| Crystal | Space group | System | Method | Remark | γ_surf [J/m^2] |
|---|---|---|---|---|---|
| LiGe | R-3m | (20-25) surface | r2SCAN | - | 0.42 |
| MnFeSn | Pnma | (210) surface | r2SCAN | perhaps lowered by a distortion | 0.86 |
| ReTa2Si(001) surface | No. 86 | - | r2SCAN | - | 2.75 |
| Ba2Sb(110) surface | No. 139 | - | r2SCAN+rVV10 | - | 0.59 |